DFT results

r2SCAN+D3(BJ) gives phosphorus incorporated on the antimony sublattice (P_{Sb}) (next to 4 Se and 2 Te) in Bi₄Sb₂Se₄Te₅ (P1) (1 in 4) an a of 4.241 angstrom, a b-axis length of 10.57 angstrom, a unit-cell parameter c of 11.13 angstrom, an avg. dopant–NN distance (6 neighbors) of 2.857 angstrom and a relative change in volume per atom of -0.813 %. DFT (r2SCAN) predicts that the (010) K₂PdS₂ surface (Cmc2₁) (22.9 Å film) has a surface energy γ of 0.59 J/m². DFT (r2SCAN) gives boron incorporated on the carbon sublattice (B_{C}) in LaRu₂Zn₂C (P4/mmm) (1 in 4) an a of 4.140 angstrom, a unit-cell parameter c of 5.598 angstrom, an avg. dopant–NN distance (4 neighbors) of 2.126 angstrom and a relative change in volume per atom of 0.920 %. SCAN+rVV10 predicts that the (11-20) Zn₅Se₃Te₂ surface (R3m) (8.2 Å film) has an E_vac − E_VBM of 5.69 eV.